| formula | space group | case | method | remark | result |
|---|---|---|---|---|---|
| HfC | Fm3̄m, no. 225 | Co_Hf center, rich limits set by the pure elements or spontaneous vacancies, ignoring other compounds | RPBE on r²SCAN geometries | not checked against measurements | solution energy of Co under Hf-rich conditions, relative to bulk Co 4.48 eV; solution energy of Co under C-rich conditions, relative to bulk Co 3.36 eV |
| AuAl₂ | Fm3̄m, no. 225 | Mo_Al center, rich limits set by the pure elements or spontaneous vacancies, ignoring other compounds | RPBE on r²SCAN geometries | not checked against measurements; a moment differs between the k-meshes; may not be converged with the cell's size | solution energy of Mo under Au-rich conditions, relative to bulk Mo 2.01 eV; solution energy of Mo under Al-rich conditions, relative to bulk Mo 2.63 eV |
| ZrC | Fm3̄m, no. 225 | Co_C center | r2SCAN meta-GGA | not checked against measurements | solution energy of Co relative to bulk Co and diamond 4.54 eV |
| ScAl | Pm3̄m, no. 221 | Na_Al center | optB86b-vdW on r²SCAN geometries | not checked against measurements | defect formation energy of dissolved Na, chemical potentials fixed by bulk Na and bulk Al 1.81 eV |
| V₂N | P3̄1m, no. 162 | In_V center | optB86b-vdW on r²SCAN geometries | not checked against measurements | defect formation energy of dissolved In, chemical potentials fixed by bulk In and bulk V 4.22 eV |
| RhAl | Pm3̄m, no. 221 | Pt_Rh center | r2SCAN meta-GGA | not checked against measurements | defect formation energy of dissolved Pt, chemical potentials fixed by bulk Pt and bulk Rh 0.56 eV |
| added Sr atom in a-AlN | - | charge 0, mean over cells' lowest sites | DD-PBE0 on r²SCAN geometries | not checked against measurements; a learned potential made the glass; the glass settled further in some cells | dissolution energy with respect to a free Sr atom -0.38 eV |
| Ta₂N | P3̄1m, no. 162 | Heᵢ center, most stable site, He taken from He gas | r²SCAN+rVV10 on rescaled r²SCAN geometries | not checked against measurements | solution energy E_sol excluding zero-point energy 4.72 eV; E_sol incl. r2SCAN ZPE 4.82 eV |
| TiC | Fm3̄m, no. 225 | Pd_C center | optB86b-vdW on r²SCAN geometries | not checked against measurements | solution energy of Pd relative to bulk Pd and diamond 4.45 eV |
| TiTaN₂ | I4₁/amd, no. 141 | vanadium at an interstitial site, an ordered alloy | r2SCAN meta-GGA | not checked against measurements | dissolution energy of V, referenced to bulk V 5.98 eV |
| MoP | P6̄m2, no. 187 | Ti_Mo center, rich limits set by the pure elements or spontaneous vacancies, ignoring other compounds | PBEsol on r²SCAN geometries | not checked against measurements | solution energy of Ti under Mo-rich conditions, relative to bulk Ti -0.92 eV; solution energy of Ti under P-rich conditions, relative to bulk Ti -2.44 eV |
| HfN | Fm3̄m, no. 225 | Sn_N center, rich limits set by the pure elements or spontaneous vacancies, ignoring other compounds | r2SCAN meta-GGA | not checked against measurements | solution energy of Sn under Hf-rich conditions, relative to bulk Sn 7.64 eV; solution energy of Sn under N-rich conditions, relative to bulk Sn 8.52 eV |